* 4H-SiC (P63mc), As on Si's site, on the 2a site with 4 C neighbours at a mean 1.88 Å: hybrid DFT (HSE06) (remark: this method missed its lab check) q_max (stable charge states) 1 e, minimum stable charge q_min 0.00 e
* InGaZnO4 (amorphous, low density, 5.53 g/cm³), O atom (bonded to 1 Ga and 2 Zn; 3.23 Å from the defect) at an O vacancy (charge +2; the missing O was bonded to 1 In, 1 Ga and 1 Zn; nearest metals Ga at 1.8 Å, Zn at 1.8 Å, In at 2.2 Å, Zn at 2.8 Å and Zn at 3.3 Å): LAK on r2SCAN geometries (remark: such values missed their lab check; a learned potential made the glass) C_Q(¹⁷O) 4.14 MHz
* 2H-MoS2 (P63/mmc) with As on 6.25% of the S sites (2.3×10²¹ cm⁻³), bulk layered crystal, periodic array of neutral dopants, at the undoped r2SCAN+rVV10 lattice: r2SCAN on r2SCAN+rVV10 geometries (remark: the same calculation in HSE06 missed its lab check) SOC correction to m*_opt for the undoped host with rigid bands filled to the same hole density 0.0 %
* atomic I adsorbed on Si-terminated tetragonal MoSi2(112): detailed balance with unit sticking on optB88-vdW//rev-vdW-DF2 (remark: the same calculation in rev-vdW-DF2 missed its lab check on binding energies) log10 of the rate constant for desorption in s⁻¹ at 200 °C -14.7, log10 of the rate constant for desorption in s⁻¹ at 300 °C -9.7, log10 of the rate constant for desorption in s⁻¹ at 400 °C -6.2
* oxygen interstitial close to the amorphous Al2O3/amorphous InGaZnO4 interface, 1.5 Å from interface 1 in a-InGaZnO4, bonded to 1 O for q = +2 and to 1 Al + 1 Ga for q = -2, EF at the VBM of a-InGaZnO4, relative to O2 molecules: HISS (remark: one site in one model; includes a wider rearrangement of the stack; not converged with the cell's size; not checked against measurements) ΔHf (q = +1) -0.75 eV
* NiCp2 adsorbed on bare NiSi(010), in the setting Pnma, whose b is the shortest axis, adsorbed without dissociation, 0.89/nm²: vdW-DF2 (remark: not checked against measurements; partly dissociated, with a bond stretched by over 18%; the thin slab distorts; the surface is metastable, as it has a lower form) E_slab+ads − E_slab − E_ads,free -1.22 eV
* Ru (0001), bare, reaction C2H3O2* + H2O → AcOH + OH* at a full inhibitor layer of acetic acid (bound by AcOH → C2H3O2* + ½ H2; 7.6 per nm²), cell footprint 1.57 nm², gas pressure set to 10 Pa: transition-state theory on optB88-vdW//r2SCAN+rVV10 (remark: r2SCAN+rVV10 missed its lab check on layers' densities and losses) log10 of the rate constant of the reverse reaction in s⁻¹ at 250 °C 12.6, Ea for desorption of the gaseous product (Arrhenius, 250 °C) 0.79 eV, log10 of the desorption rate constant of the gaseous product in s⁻¹ at 250 °C 11.6, log10 of the reaction probability per surface collision at 250 °C -12.2
* diamond cubic Si (Fd-3m), Mg on Si's site, net spin 2 μB at charge 0 and 1 μB at charge -1: DFT (r2SCAN) (remark: the spin is unsure; such energies were too low in their lab check) vertical optical emission energy, conduction band to defect, charge 0 before capture 0.39 eV, vertical optical transition energy for electron ionization at q = -1 0.51 eV, vertical emission energy for radiative capture of a hole by the defect in charge state -1 0.26 eV, vertical valence-band-to-defect transition energy, initial charge 0 0.38 eV